crystal	case	method	remark	mean initial-state O 1s binding-energy shift (relative to the same atoms without the defect) [eV]
a-InGaZnO4 (cooling rate 3 K/ps)	11 O atoms (those within 4 Å of the defect) at an O vacancy holding one H (charge +1; as H on metal; the missing O was bonded to 3 In; nearest metals In at 2.1 Å, In at 2.1 Å, In at 2.2 Å, Zn at 2.9 Å and Ga at 3.4 Å)	r2SCAN meta-GGA	not checked against measurements; a learned potential made the glass; without the cell's charged background, about 0.2 eV higher per unit of positive charge	0.27